Formula & Space group & System & Method & Remark & Result \\
\hline
tetragonal Ni11NaPt4 & P4/mmm & mid pair & r²SCAN & - & lattice parameter a 7.368 Å; cell parameter along the c axis 7.265 Å; shortest Na···Na pair distance d_min 3.632 Å \\
monoclinic Al3GaIn4N8 & Pm & Sc-for-In substitution (ScIn) (site 2 of 4), substitution level 1/8 & r²SCAN & - & lattice parameter a 7.870 Å; lattice constant b 3.304 Å; cell parameter along the c axis 7.949 Å; mean dopant–neighbour distance over the 4 closest atoms 2.108 Å; volume change per atom -0.493 % \\
rhombohedral Ta2Nb3V2C7 & R3m & Ge-for-C substitution (Ge_C) (site 6 of 7), 14.3% Ge doping & r²SCAN & - & lattice parameter a 3.117 Å; cell parameter along the c axis 57.69 Å; mean dopant–neighbour distance over the 6 closest atoms 2.827 Å; volume change per atom 9.283 % \\
Sb4STe5 & Pm & Bi substituting for Te (site 5 of 5), 5% Bi & r2SCAN+D3(BJ) & - & lattice parameter a 7.381 Å; lattice constant b 4.219 Å; cell parameter along the c axis 10.46 Å; mean dopant–neighbour distance over the 6 closest atoms 3.148 Å; volume change per atom 0.743 % \\
tetragonal Ni3PdFe5Mn & P4mm & Al-for-Ni substitution (AlNi) (site 2 of 3), 16.7% Al doping & r²SCAN & - & lattice parameter a 2.595 Å; cell parameter along the c axis 18.20 Å; mean dopant–neighbour distance over the 12 closest atoms 2.598 Å; volume change per atom 1.054 % \\
beta-iron disilicide & - & W-for-Fe substitution (WFe) (site 1 of 2), 6.25% W doping & HSE06 & - & lattice parameter a 9.794 Å; lattice constant b 7.710 Å; cell parameter along the c axis 7.794 Å; mean dopant–neighbour distance over the 8 closest atoms 2.471 Å; volume change per atom 1.800 % \\
AsS2 & C2 & - & HSE06+D3 & - & lattice parameter a 14.15 Å; lattice constant b 4.246 Å; cell parameter along the c axis 11.76 Å; density 3.085 g/cm3; average nearest-neighbor distance 2.173 Å; lattice angle β of the conventional cell 122.1 degrees \\
Ti3TaAl4 & C2/m & - & r²SCAN & - & lattice parameter a 9.908 Å; lattice constant b 5.624 Å; cell parameter along the c axis 4.956 Å \\
Na2CoS2 & Ibam & Sb substituting for S, 1 in 12 & PBEsol & - & lattice parameter a 6.253 Å; lattice constant b 11.42 Å; cell parameter along the c axis 5.467 Å; mean dopant–neighbour distance over the 2 closest atoms 2.435 Å; volume change per atom 1.385 % \\
MgZnO2 & P63mc & - & r²SCAN & - & lattice parameter a 3.236 Å; cell parameter along the c axis 10.42 Å \\
Na2BaSiSe4 & I-42m & - & r²SCAN & - & lattice parameter a 7.427 Å; cell parameter along the c axis 8.161 Å \\
Cu4MnTe4 & I-42m & Bi substituting for Te, 1 in 16 & PBEsol & - & lattice parameter a 5.837 Å; cell parameter along the c axis 11.85 Å; mean dopant–neighbour distance over the 5 closest atoms 2.650 Å; volume change per atom 0.310 % \\
RuIr2Co9 & P-6m2 & Fe substituting for Co (site 5 of 5), 11.1% Fe & PBEsol & - & lattice parameter a 2.573 Å; cell parameter along the c axis 24.00 Å; mean dopant–neighbour distance over the 12 closest atoms 2.508 Å; volume change per atom -0.332 % \\
CsRu2As2 & I4/mmm & - & r²SCAN & - & lattice parameter a 4.064 Å; cell parameter along the c axis 14.75 Å; density 6.610 g/cm3; average nearest-neighbor distance 2.681 Å; minimum interatomic distance 2.419 Å \\
Nb10Ga6C & P-31m & Sn substituting for Ga, 1 in 12 & r²SCAN & - & lattice parameter a 7.785 Å; cell parameter along the c axis 5.276 Å; mean dopant–neighbour distance over the 12 closest atoms 2.926 Å; volume change per atom 1.270 % \\
Au4InBiSb2 & I4/mmm & Ag substituting for Bi, 1 in 4 & r²SCAN & - & lattice parameter a 5.725 Å; cell parameter along the c axis 11.40 Å; mean dopant–neighbour distance over the 6 closest atoms 2.793 Å; volume change per atom -1.352 % \\
tetragonal Al8NiSc2 & P4/mmm & Ti-for-Sc substitution (TiSc), substitution level 1/8 & r²SCAN & - & lattice parameter a 4.099 Å; cell parameter along the c axis 10.66 Å; mean dopant–neighbour distance over the 12 closest atoms 2.845 Å; volume change per atom -0.892 % \\
alpha-tantalum hemicarbide & - & Ga-for-Ta substitution (GaTa), 8.33% Ga doping & r²SCAN & - & lattice parameter a 3.103 Å; cell parameter along the c axis 4.953 Å; mean dopant–neighbour distance over the 3 closest atoms 2.439 Å; volume change per atom -0.293 % \\
tetragonal AgPd2Se4 & I41/amd & Cu-for-Ag substitution (CuAg), substitution level 1/4 & PBEsol & - & lattice parameter a 7.474 Å; cell parameter along the c axis 10.59 Å; mean dopant–neighbour distance over the 4 closest atoms 2.419 Å; volume change per atom -1.911 % \\
monoclinic HgTi2Cl4 & C2/m & Br-for-Cl substitution (BrCl) (site 2 of 2), 12.5% Br doping & r2SCAN+D3(BJ) & - & lattice parameter a 18.48 Å; cell parameter along the c axis 5.885 Å; mean dopant–neighbour distance over the 3 closest atoms 2.650 Å; volume change per atom 2.954 % \\
tetragonal MnY2Se4 & I41/amd & - & r²SCAN & - & lattice parameter a 8.191 Å; cell parameter along the c axis 11.58 Å \\
monoclinic Al5GaMn4 & C2/m & - & r²SCAN & - & lattice parameter a 13.57 Å; lattice constant b 4.028 Å; cell parameter along the c axis 6.222 Å; density 4.661 g/cm3; average nearest-neighbor distance 2.563 Å; lattice angle β of the conventional cell 117.3 degrees \\
CaYLi2Pb2 & C2/m & - & PBEsol & - & lattice parameter a 8.289 Å; lattice constant b 4.791 Å; cell parameter along the c axis 7.344 Å; density 6.346 g/cm3; average nearest-neighbor distance 2.945 Å; mean Y–neighbor distance (14 nearest neighbors) 3.304 Å \\
ZrW2O8 & - & As substituting for O (1-fold site) in a sheet, 1 in 24 & HSE06 & - & lattice parameter a 5.900 Å; thickness between the outermost atoms 7.523 Å; mean dopant–nearest-neighbour distance 2.345 Å; relative change in area per atom -0.078 % \\
orthorhombic Ni3Co3Cr2 & Pmmm & Fe-for-Ni substitution (FeNi) (next to 6 Co, 4 Cr and 2 Ni), substitution level 1/12 & r²SCAN & doubtful: the cells may differ in a second way, such as a distortion that only some of them made, so their differences needn't come from the stated change & lattice parameter a 3.530 Å; lattice constant b 3.562 Å; cell parameter along the c axis 6.937 Å; mean dopant–neighbour distance over the 12 closest atoms 2.516 Å; volume change per atom -0.749 % \\
trigonal Ba2BO3Br & P-3m1 & Ga-for-B substitution (GaB), substitution level 1/6 & r²SCAN & - & lattice parameter a 5.615 Å; cell parameter along the c axis 11.00 Å; mean dopant–neighbour distance over the 3 closest atoms 1.764 Å; volume change per atom 2.542 % \\
La2Pt4CuSi3 & C222 & Ru substituting for Pt (site 1 of 3), 1 in 12 & r²SCAN & - & lattice parameter a 5.957 Å; lattice constant b 6.142 Å; cell parameter along the c axis 9.947 Å; mean dopant–neighbour distance over the 4 closest atoms 2.466 Å; volume change per atom -0.421 % \\
trigonal Bi2Te & P-3m1 & Sn-for-Bi substitution (SnBi) (site 2 of 3), substitution level 1/24 & r2SCAN+D3(BJ) & - & lattice parameter a 4.447 Å; cell parameter along the c axis 18.27 Å; mean dopant–neighbour distance over the 6 closest atoms 3.157 Å; volume change per atom -0.760 % \\
CsC2N5 & C2/c & - & r²SCAN & - & lattice parameter a 8.424 Å; lattice constant b 11.10 Å; cell parameter along the c axis 6.902 Å; density 2.719 g/cm3; average nearest-neighbor distance 1.524 Å; lattice angle β of the conventional cell 120.7 degrees \\
tetragonal Ni3Ti5 & P4/mmm & - & r²SCAN & - & lattice parameter a 2.980 Å; cell parameter along the c axis 12.83 Å \\
trigonal Al2Zr8C3N3 & P-3m1 & P-for-C substitution (PC) (site 1 of 2), substitution level 1/9 & r²SCAN & - & lattice parameter a 3.321 Å; cell parameter along the c axis 25.09 Å; mean dopant–neighbour distance over the 6 closest atoms 2.467 Å; volume change per atom 1.512 % \\
orthorhombic Sn8CuY4 & Pmm2 & Sc-for-Y substitution (ScY) (site 3 of 4), substitution level 1/8 & r²SCAN & - & lattice parameter a 4.315 Å; lattice constant b 4.375 Å; cell parameter along the c axis 17.21 Å; mean dopant–neighbour distance over the 10 closest atoms 3.212 Å; volume change per atom -1.236 % \\